NbMoN2 in #187, under biaxial strain of +1% in the (0001) plane
functional: r2SCAN
average volume per atom: 10.6 Å^3/atom